Calculated properties

* RaPoO3 in R3m: r²SCAN+rVV10 E_form -2.0 eV per atom
* Rh-Pb compound RhPb2 in I4/mcm: PBEsol with the coupling to phonons γ 5.41 mJ/(mol K²)
* Ni2Al2Ge (nickel aluminum germanide) in P-3m1: phonons alone in PBEsol, at 300 K 300 K mean free path of conduction electrons 18.3 nm
* ZrCu2P2 (zirconium copper phosphide) in P-3m1: r²SCAN average volume per atom 15 A^3/atom